compound; symmetry; system; functional; lowest zone-center optical phonon frequency (negative if imaginary) [cm-1]
InTi2; Cmcm; (001)-plane biaxial strain: -1.5%; r²SCAN; 23.00